Computed values

Within PBEsol on rescaled r²SCAN geometries, a freestanding [100]-oriented nanowire, 0.55 nm in diameter, of cubic Pt-Al compound PtAl (P2$_{1}$3) (8 atoms/cell, cell formula Al$_{4}$Pt$_{4}$) (remark: this method missed its lab check on elements' work functions; partly reconstructed from the ideal cut) is found to have a work function of 4.51 eV.

AlB2-type CaGa$_{2}$ (r2SCAN lattice parameters and atomic positions) was studied in PBEsol + Boltzmann transport with a constant mean free path (remark: the same calculation in r2SCAN missed its lab check; the lattice has imaginary phonons at 295 K in one or more functionals; a component's sign depends on the scattering that is assumed), where its ordinary weak-field Hall coefficient at 295 K (negative if electron-like) (field along a) equals 0.019 ×10⁻¹⁰ m³/C, its ordinary weak-field Hall coefficient at 295 K (negative if electron-like) (field along c) equals 8.28 ×10⁻¹⁰ m³/C and its ordinary weak-field Hall coefficient at 295 K (negative if electron-like) (averaged over directions) equals 2.77 ×10⁻¹⁰ m³/C.

Within ωB97X-D3(BJ), gaseous Si(OH)3(OEt)⁺ (doublet, cation of: ethoxytrihydroxysilane) is found to have a Hirshfeld spin population on the ethoxo ligand of 0.94.

Cu(P(CH3)3) adsorbed on Cu(111) was studied in r²SCAN+rVV10//rev-vdW-DF2 (remark: the same calculation in rev-vdW-DF2 missed its lab check), where its formation energy (against Cu(s), CH4(g), PH3(g) and H2(g)) equals 0.55 eV.